substitutional Si on Cu sites at the θ-CuAl2 (101)[010] symmetric tilt boundary, 1.08 solute atoms per nm² by r²SCAN (remark: not checked against measurements; a lower structure of the clean boundary exists; the solute's site lies off the boundary plane) → E_seg (best site, relative to the matching site in bulk CuAl2, negative if bound) 0.08 eV